Computed values

With DFT-r2SCAN, we obtain for NbTi4C4 (space group I4/m) a density of 5.34 g/cm³, an energy above competing phases of 41 meV/atom, a cohesive energy of 7.06 eV/atom and a states at Fermi level of 0.42 per eV per atom. Calculations on AlO2H (space group Cm) with DFT-r2SCAN yield a density of 3.03 g/cm³, an energy above competing phases of 45 meV/atom and a cohesive energy of 5.36 eV/atom. In the lab, AlO2H (diaspore, Pnma) shows a density of 3.44 g/cm³ (printed as specific gravity). Calculations on BiLiS2 (space group Fdd2) with HSE06 with spin-orbit coupling yield an excess of the least direct gap over the band gap by HSE06 with spin-orbit coupling of 0.02 eV and a narrowing of HSE06's band gap by spin-orbit coupling of 1.00 eV. With DFT-r2SCAN, we obtain for L12-ordered Pt3Co a mean surface energy of the equilibrium shape of 1.84 J/m², a flatness of the equilibrium shape of 1, an elongation of the equilibrium shape of 1, a sphericity of the equilibrium shape of 0.92 and a formation energy of a 5 nm particle of 0.083 eV per atom. With DFT-r2SCAN, we obtain for Ir2Si3 (space group P-3m1) a bulk modulus of 221 GPa. With DFT-r2SCAN, we obtain for Cu3SeCl2 (space group Imm2) a net moment of 0.00 μB/atom. Calculations on Al6Sr4O13 (space group I-43m) with r2SCAN+rVV10 yield an energy of formation of -3.29 eV/atom. With r2SCAN+rVV10, we obtain for LiGaO2 (space group Pnma) an energy of formation of -2.21 eV/atom.